formula, space group, system, functional, minimum S-Cu distance [Å], S off-site displacement [Å]
Cu, Fm-3m, "Ni-S pair (Ni on Cu's site and S on Cu's site), 108-site supercell, 2.21 Å apart, on lattice sites 2.53 Å apart, sharing 4 host neighbours", r²SCAN, 2.44, 0.32